Sc<sub>6</sub>SeO<sub>12</sub> in No. 148
functional: hybrid DFT (HSE06)
computed least direct gap: 4.55 eV

NaPt<sub>3</sub>Si<sub>2</sub> in No. 44
functional: DFT (r2SCAN)
formation energy: -0.73 eV per atom

ZrTe<sub>4</sub> in No. 88
functional: DFT (r2SCAN)
net magnetic moment: 0.00 μB per atom

VSbO4 in I41md
functional: hybrid DFT (HSE06)
computed least direct gap: 2.31 eV

ScNi<sub>4</sub>P<sub>2</sub> in No. 136
functional: DFT (r2SCAN)
elongation of the equilibrium shape: 1
flatness of the equilibrium shape: 1.05
mean surface energy of the equilibrium shape: 1.82 J/m²
formation energy of a 5 nm particle: -0.688 eV per atom
sphericity of the equilibrium shape: 0.95
share of the equilibrium shape on {001}: 3.7 %

L21 ScNi<sub>2</sub>Al
functional: DFT (r2SCAN)
volume: 13.6 Å³ per atom

Ni<sub>7</sub>GeAs<sub>2</sub> in No. 62
functional: DFT (r2SCAN)
remark: with most of the surface rearranged
mean surface energy of the equilibrium shape: 1.044 J/m²
share of the equilibrium shape on its main form of face: 31 %
flatness of the equilibrium shape: 1.21
elongation of the equilibrium shape: 1.04
sphericity of the equilibrium shape: 0.92
formation energy of a 5 nm particle: -0.023 eV per atom

Lu<sub>3</sub>SbSe<sub>2</sub> in No. 164
functional: r2SCAN+rVV10
bulk modulus: 84 GPa

InV2O5 in Cmcm
functional: hybrid DFT (HSE06)
computed band gap: 0.00 eV

TmAgMo<sub>2</sub>O<sub>8</sub>(100) surface in No. 126
functional: DFT (r2SCAN)
surface energy: 0.42 J/m²

NaBa<sub>4</sub>Sb<sub>3</sub>O<sub>12</sub> in No. 229
functional: DFT (r2SCAN)
net magnetic moment: 0.00 μB per atom

monoclinic Cu<sub>6</sub>Sn<sub>5</sub>(20-1) surface
functional: DFT (r2SCAN)
surface energy: 0.87 J/m²

yttrium carbodiimide in No. 12
functional: DFT (r2SCAN)
density: 3.53 g/cm³
energy above competing phases: -216 meV/atom
cohesive energy: 6.37 eV/atom

HfZr2N3 in P-3m1
functional: r2SCAN, for its lowest face
surface energy: 1.60 J/m²
work function: 2.14 eV

AgAl<sub>5</sub>S<sub>8</sub> in No. 216
functional: DFT (r2SCAN)
density: 3.20 g/cm³
energy above competing phases: 27 meV/atom
cohesive energy: 4.30 eV/atom
measured: Ag0.5Al2.5S4 (alloy, spinel, Fd-3m): density = 3.26 g/cm³ (X-ray density)

Al<sub>2</sub>SnO<sub>5</sub> in No. 63, vanadium incorporated on the aluminum sublattice
functional: r2SCAN, against HSE06's band edges
defect's donor level, below the conduction-band bottom: 1.80 eV
defect's deepest level, from the nearer band edge: 1.93 eV